Calculated properties

HSE run on CoNi₃ (space group P6̄m2) finished: spin polarisation near the Fermi level = -56.77 %, largest spin moment on one atom = 2.145 μB [measured: CoNi3 (Fm-3m): ordered moment 1.9 μB (for Co, neutron diffraction)]
GGA-PBEsol run on ZrCuAl (space group Imma) finished: spin polarisation near the Fermi level = -5.07 %, shear modulus (Hill average) = 71.16 GPa, Young's modulus (Hill average) = 180.5 GPa, Poisson's ratio (Hill average) = 0.268, longitudinal speed of sound in a polycrystal = 5.952 km/s, transverse speed of sound in a polycrystal = 3.350 km/s
GGA-PBEsol run on Ti2FeIr2CuGa2 (space group P-4m2), P-4m2 order with 100% unlike pairs (remark: doubtful) finished: spin polarisation near the Fermi level = 13.63 %, largest spin moment on one atom = 0.263 μB
GGA-PBEsol run on Cs₃RbIr₂Cl₂Br₁₀ (space group Pmm2), pressure: 4 GPa (remark: doubtful: the smearing may have much effect on the result) finished: spin polarisation near the Fermi level = -16.81 %, largest spin moment on one atom = 0.420 μB